## Si vacancy near the SiO2/4H-SiC interface, with SiO2 on both polar faces, in 4H-SiC, 3.8 Å from C-face SiO2/4H-SiC(000-1) interface 2, site coordinated by 4 C
DFT-HSE06 results
remark: one site in one model; the defect moves or rebonds away from this site; this method missed its lab check; includes rebonding
vertical transition level for charge +1 to 0 above the VBM of 4H-SiC: 2.73 eV
lattice relaxation energy following the vertical +1 → 0 transition: 0.74 eV
vertical transition level for charge 0 to +1 above the VBM of 4H-SiC: 1.25 eV
lattice relaxation energy following the vertical 0 → +1 transition: 0.73 eV
configuration coordinate displacement ΔQ for the +1/0 transition: 11.1 amu^½ Å